First-principles data

With r2SCAN, we obtain for the (1 0 0) surface plane of Ni3GeSe4 in I-42m, no. 121 (slab thickness = 13.4 Å) an electron work function of 4.89 eV.

With r2SCAN, we obtain for the (11-20) surface of MgZr2N in R3m (4.9 Å film) an electron work function of 3.32 eV.

With PBEsol, we obtain for the (11-20) surface of Co2Ni7 in P-31m (4.2 Å film) an electron work function of 4.90 eV.

With r2SCAN, we obtain for the (1 0 0) surface plane of CaMgZn2Al in I-4m2, no. 119 (slab thickness = 12.6 Å) an electron work function of 3.65 eV.

Calculations on the (10-10) surface of rhombohedral Ni3Se2 in R32 (6.9 Å film) with PBEsol yield an electron work function of 4.99 eV.

Calculations on the (100) surface of BaNiRuGe2 in I-4m2 (8.1 Å film) with LDA yield an electron work function of 3.30 eV.

Calculations on a (110) surface slab of Ti3TaNb (~10 Å thick, indexed on the ordered crystal's axes, outermost Nb replaced by Hf) with optB86b-vdW yield an electron work function of 3.68 eV.

With rev-vdW-DF2, we obtain for the (11-20) surface plane of LaAg2Zn in R-3m, no. 166 (slab thickness = 9.1 Å) an electron work function of 3.85 eV.

Calculations on a (010) surface slab of Ir2MnTe6 (~8 Å thick, indexed on the ordered crystal's axes, outermost Ir replaced by Nb) with PBEsol yield an electron work function of 4.61 eV.

Calculations on the (1 1 0) surface plane of MgZr2Mo in P4/mmm, no. 123 (slab thickness = 7.2 Å) with mBEEF yield an electron work function of 4.07 eV.

With LDA, we obtain for the (1 0 0) surface plane of Sr3AsBi in Pmmn, no. 59 (slab thickness = 4.8 Å) an electron work function of 3.09 eV.

With r2SCAN, we obtain for the (1 0 0) surface plane of CoNi4Cu5 in C2/m, no. 12 (slab thickness = 18.6 Å) an electron work function of 4.43 eV.